Simulation summary

* C16H24Cl2N2O4 in #2: r2SCAN+rVV10 gap slope with pressure 10.2 meV/GPa, calculated gap slope with log volume -0.17 eV, calculated least direct gap slope with log volume -0.12 eV, hydrostatic bulk modulus 16.8 GPa
* Cs6Ho21S34Cl in #12: r2SCAN+rVV10 (remark: 4f levels left out) gap slope with pressure -70.9 meV/GPa, calculated gap slope with log volume 3.51 eV, calculated least direct gap slope with log volume 3.61 eV, hydrostatic bulk modulus 49.5 GPa
* HfSnS4 in P2/m: r2SCAN+rVV10 gap slope with pressure -156 meV/GPa, calculated gap slope with log volume 4.08 eV, calculated least direct gap slope with log volume 3.15 eV, hydrostatic bulk modulus 26.1 GPa
* Ge3F8 in #14: r2SCAN+rVV10 gap slope with pressure 2.3 meV/GPa, calculated gap slope with log volume -0.07 eV, calculated least direct gap slope with log volume -0.03 eV, hydrostatic bulk modulus 30.1 GPa
* AgSO3F (silver fluorosulfate) in #12: r2SCAN+rVV10 gap slope with pressure -13.4 meV/GPa, calculated gap slope with log volume 0.34 eV, calculated least direct gap slope with log volume 0.03 eV, hydrostatic bulk modulus 25.8 GPa
* Cs3SbO4 in #62: r2SCAN+rVV10 gap slope with pressure 78.9 meV/GPa, calculated gap slope with log volume -2.48 eV, calculated least direct gap slope with log volume -2.48 eV, hydrostatic bulk modulus 31.4 GPa
* lizardite-2H1 (Mg3Si2O5(OH)4): r2SCAN+rVV10 gap slope with pressure 20.1 meV/GPa, calculated gap slope with log volume -1.35 eV, calculated least direct gap slope with log volume -1.35 eV, hydrostatic bulk modulus 67.2 GPa
* RbPrTe4 in #125: r2SCAN+rVV10 (remark: 4f levels left out) gap slope with pressure -22.4 meV/GPa, calculated gap slope with log volume 0.61 eV, calculated least direct gap slope with log volume 1.49 eV, hydrostatic bulk modulus 27.4 GPa
* La2WO6 in C2/c: r²SCAN gap slope with pressure -18.4 meV/GPa, calculated gap slope with log volume 1.94 eV, calculated least direct gap slope with log volume 1.49 eV, hydrostatic bulk modulus 106 GPa
* FeAlO(PO4) in #14: r2SCAN+U gap slope with pressure -5.7 meV/GPa, calculated gap slope with log volume 0.51 eV, calculated least direct gap slope with log volume 0.50 eV, log moment slope with log volume 0.03, hydrostatic bulk modulus 90.1 GPa
* CaCuCrSe3 in #11: r²SCAN gap slope with pressure 47.5 meV/GPa, calculated gap slope with log volume -2.71 eV, calculated least direct gap slope with log volume 0.21 eV, log moment slope with log volume 0.38, hydrostatic bulk modulus 57.0 GPa
* C10H8Br2CdN2 in C2/c: r2SCAN+rVV10 gap slope with pressure -53.4 meV/GPa, calculated gap slope with log volume 0.75 eV, calculated least direct gap slope with log volume 0.94 eV, hydrostatic bulk modulus 14.1 GPa
* ordered Sr0.25Ca0.75O in #221: r²SCAN gap slope with pressure -12.0 meV/GPa, calculated gap slope with log volume 1.32 eV, calculated least direct gap slope with log volume 1.32 eV, hydrostatic bulk modulus 110 GPa
* CaAl2O(BO3)2 in R-3c: r²SCAN gap slope with pressure 32.7 meV/GPa, calculated gap slope with log volume -3.57 eV, calculated least direct gap slope with log volume -3.57 eV, hydrostatic bulk modulus 109 GPa
* LaAuO2 in Immm: r²SCAN gap slope with pressure -57.3 meV/GPa, calculated gap slope with log volume 4.46 eV, calculated least direct gap slope with log volume 4.25 eV, hydrostatic bulk modulus 77.8 GPa
* Li(H2SeO3)(HSeO3) (lithium trihydrogen selenite) in #7: r²SCAN gap slope with pressure 13.4 meV/GPa, calculated gap slope with log volume -0.39 eV, calculated least direct gap slope with log volume -0.56 eV, hydrostatic bulk modulus 28.9 GPa
* SrBiRuO6 in #163: r²SCAN gap slope with pressure -0.5 meV/GPa, calculated gap slope with log volume 0.04 eV, calculated least direct gap slope with log volume -0.46 eV, log moment slope with log volume 0.04, hydrostatic bulk modulus 81.3 GPa
* Na3Fe2(PO4)3 in C2/c: r2SCAN+U gap slope with pressure 34.9 meV/GPa, calculated gap slope with log volume -3.64 eV, calculated least direct gap slope with log volume -3.63 eV, log moment slope with log volume 0.01, hydrostatic bulk modulus 104 GPa
* ZnRuO4 in #13: r²SCAN gap slope with pressure -8.4 meV/GPa, calculated gap slope with log volume 1.34 eV, calculated least direct gap slope with log volume 0.72 eV, log moment slope with log volume 0.30, hydrostatic bulk modulus 159 GPa
* Ba2NiMnClF7 in P21/m: r2SCAN+U gap slope with pressure -13.6 meV/GPa, calculated gap slope with log volume 0.83 eV, calculated least direct gap slope with log volume 0.82 eV, log moment slope with log volume 0.03, hydrostatic bulk modulus 60.9 GPa
* Rb3NaBe2F8 in P-3m1: r²SCAN gap slope with pressure 163 meV/GPa, calculated gap slope with log volume -6.08 eV, calculated least direct gap slope with log volume -6.05 eV, hydrostatic bulk modulus 37.2 GPa
* Hf2Ni2InBi in #122: r²SCAN gap slope with pressure 4.4 meV/GPa, calculated gap slope with log volume -0.55 eV, calculated least direct gap slope with log volume -0.55 eV, hydrostatic bulk modulus 127 GPa
* Cu3Fe(PO4)4 in #6: r2SCAN+U gap slope with pressure -5.8 meV/GPa, calculated gap slope with log volume 0.22 eV, calculated least direct gap slope with log volume 0.22 eV, log moment slope with log volume 0.02, hydrostatic bulk modulus 37.6 GPa
* C36H30N4 in #2: r2SCAN+rVV10 gap slope with pressure 94.2 meV/GPa, calculated gap slope with log volume -0.95 eV, calculated least direct gap slope with log volume -0.95 eV, hydrostatic bulk modulus 10.0 GPa
* defect chalcopyrite HgIn2Te4: r2SCAN+rVV10 gap slope with pressure 29.1 meV/GPa, calculated gap slope with log volume -0.85 eV, calculated least direct gap slope with log volume -0.85 eV, hydrostatic bulk modulus 29.1 GPa; vs experiment: HgIn2Te4 (defect stannite, I-42m): bulk modulus = 29.9 GPa (single crystal, 77 K, ultrasonic)
* Ca4PtO6 in #167: r²SCAN gap slope with pressure 13.8 meV/GPa, calculated gap slope with log volume -1.63 eV, calculated least direct gap slope with log volume -1.23 eV, hydrostatic bulk modulus 118 GPa
* Eu4Mg3H14 in #189: r²SCAN gap slope with pressure -13.3 meV/GPa, calculated gap slope with log volume 0.62 eV, calculated least direct gap slope with log volume 0.85 eV, log moment slope with log volume 0.01, hydrostatic bulk modulus 47.0 GPa
* Ag(BF4)2 in #12: r2SCAN+rVV10 gap slope with pressure -24.4 meV/GPa, calculated gap slope with log volume 0.62 eV, calculated least direct gap slope with log volume -0.04 eV, log moment slope with log volume 0.00, hydrostatic bulk modulus 25.4 GPa
* Ba2Cu2ThSe5 in #12: r2SCAN+rVV10 gap slope with pressure -61.3 meV/GPa, calculated gap slope with log volume 3.03 eV, calculated least direct gap slope with log volume 2.49 eV, hydrostatic bulk modulus 49.3 GPa
* CsHgAsSe3 in #14: r2SCAN+rVV10 gap slope with pressure -131 meV/GPa, calculated gap slope with log volume 2.10 eV, calculated least direct gap slope with log volume 0.14 eV, hydrostatic bulk modulus 16.0 GPa
* MnBO3 in #15: r2SCAN+U gap slope with pressure -8.3 meV/GPa, calculated gap slope with log volume 1.22 eV, calculated least direct gap slope with log volume 1.78 eV, log moment slope with log volume 0.23, hydrostatic bulk modulus 147 GPa
* NaAg2AsS4 in #121: r²SCAN gap slope with pressure 31.5 meV/GPa, calculated gap slope with log volume -1.31 eV, calculated least direct gap slope with log volume -1.23 eV, hydrostatic bulk modulus 41.4 GPa